Computed values

Within DFT-r2SCAN, an In atom (bonded to 5 O; to 6 O without the defect; 2.36 Å from the defect) at an O vacancy (charge +2; the missing O was bonded to 4 In; nearest metals In at 2.4 Å, In at 2.4 Å, In at 2.5 Å, In at 2.6 Å and Zn at 3.7 Å) in amorphous In-Zn-O with In:Zn = 5:1 (remark: not checked against measurements; a learned potential made the glass; without the cell's charged background, about 0.2 eV higher per unit of positive charge; with the core hole its sign may differ) is found to have an initial-state contribution to the In 1s binding energy shift from the average over In atoms in the defect-free film of -0.04 eV and a defect-induced initial-state shift in the In 1s binding energy of the same atom of 0.62 eV. An In atom (bonded to 4 O; 3.47 Å from the defect) at interstitial H (charge -1; as a hydroxyl; nearest metals In at 2.5 Å, In at 2.6 Å, In at 2.8 Å, In at 2.9 Å and In at 3.0 Å) in amorphous form of In2O3 was studied in DFT-r2SCAN (remark: not checked against measurements; a learned potential made the glass; it may ionize in a larger cell; metals trap two of the electrons, and in HSE06 such forms are almost never as stable as charge +1; includes a lasting rearrangement of the glass; without the cell's charged background, about 0.2 eV higher per unit of positive charge; with the core hole its sign may differ), where its initial-state contribution to the In 1s binding energy shift from the average over In atoms in the defect-free film equals 0.18 eV and its defect-induced initial-state shift in the In 1s binding energy of the same atom equals 0.12 eV. An In atom (bonded to 6 O; to 5 O without the defect; 2.78 Å from the defect) at interstitial H (charge +1; as a hydroxyl; nearest metals Zn at 2.3 Å, In at 2.5 Å, In at 2.6 Å, In at 2.8 Å and In at 2.9 Å) in amorphous In-Zn oxide (In:Zn = 1:2) was studied in DFT-r2SCAN (remark: not checked against measurements; a learned potential made the glass; without the cell's charged background, about 0.2 eV higher per unit of positive charge; with the core hole its sign may differ), where its initial-state contribution to the In 1s binding energy shift from the average over In atoms in the defect-free film equals 0.09 eV and its defect-induced initial-state shift in the In 1s binding energy of the same atom equals 0.15 eV. An In atom (bonded to 5 O; 3.81 Å from the defect) at interstitial H (charge +1; as a hydroxyl; nearest metals In at 2.6 Å, Ga at 2.6 Å, In at 2.7 Å, In at 2.8 Å and In at 3.5 Å) in amorphous In-Ga oxide (In:Ga = 2:1) was studied in DFT-r2SCAN (remark: not checked against measurements; a learned potential made the glass; without the cell's charged background, about 0.2 eV higher per unit of positive charge; with the core hole its sign may differ), where its initial-state contribution to the In 1s binding energy shift from the average over In atoms in the defect-free film equals -0.03 eV and its defect-induced initial-state shift in the In 1s binding energy of the same atom equals -0.04 eV. Within DFT-r2SCAN, an In atom (bonded to 5 O; 2.96 Å from the defect) at an O vacancy holding one H (charge +1; as H on metal; the missing O was bonded to 1 In, 1 Ga and 1 Zn; nearest metals Zn at 1.9 Å, In at 2.2 Å, In at 3.0 Å, Zn at 3.1 Å and Zn at 3.1 Å) in a-In–Ga–Zn–O with cation ratio In:Ga:Zn = 2:1:3 (remark: not checked against measurements; a learned potential made the glass; includes a lasting rearrangement of the glass; without the cell's charged background, about 0.2 eV higher per unit of positive charge; with the core hole its sign may differ) is found to have an initial-state contribution to the In 1s binding energy shift from the average over In atoms in the defect-free film of 0.09 eV and a defect-induced initial-state shift in the In 1s binding energy of the same atom of 0.06 eV. Within DFT-r2SCAN, an In atom (bonded to 6 O; 3.63 Å from the defect) at an O vacancy holding two H (charge 0; as two H on metals; the missing O was bonded to 4 In; nearest metals In at 2.1 Å, In at 2.2 Å, In at 2.3 Å, In at 2.4 Å and Ga at 3.2 Å) in a-In–Ga–Zn–O with cation ratio In:Ga:Zn = 4:1:1 (remark: not checked against measurements; a learned potential made the glass; with the core hole its sign may differ) is found to have an initial-state contribution to the In 1s binding energy shift from the average over In atoms in the defect-free film of 0.35 eV and a defect-induced initial-state shift in the In 1s binding energy of the same atom of 0.11 eV. An In atom (bonded to 4 O; to 5 O without the defect; 1.59 Å from the defect) at an O vacancy with one H 3.8 Å away (charge -1; as H on metal; the missing O was bonded to 1 In, 1 Ga and 2 Zn; the metals nearest to the vacant site are Zn at 1.6 Å, In at 1.6 Å, Zn at 2.1 Å, Zn at 2.4 Å and Ga at 2.9 Å) in a-In–Ga–Zn–O with cation ratio In:Ga:Zn = 1:1:4 was studied in DFT-r2SCAN (remark: not checked against measurements; a learned potential made the glass; it may ionize in a larger cell; metals trap two of the electrons, and in HSE06 such forms are almost never as stable as charge +1; without the cell's charged background, about 0.2 eV higher per unit of positive charge; with the core hole its sign may differ), where its initial-state contribution to the In 1s binding energy shift from the average over In atoms in the defect-free film equals 0.14 eV and its defect-induced initial-state shift in the In 1s binding energy of the same atom equals 0.42 eV. Within DFT-r2SCAN, an In atom (bonded to 6 O; 3.80 Å from the defect) (the higher in shift of 2 such) at an O vacancy holding one H (charge +1; as H on metal; the missing O was bonded to 3 In; nearest metals In at 2.0 Å, In at 2.3 Å, In at 3.4 Å, In at 3.6 Å and In at 3.8 Å) in amorphous In-Zn-O with In:Zn = 2:1 (remark: not checked against measurements; a learned potential made the glass; without the cell's charged background, about 0.2 eV higher per unit of positive charge; with the core hole its sign may differ) is found to have an initial-state contribution to the In 1s binding energy shift from the average over In atoms in the defect-free film of 0.13 eV and a defect-induced initial-state shift in the In 1s binding energy of the same atom of -0.02 eV.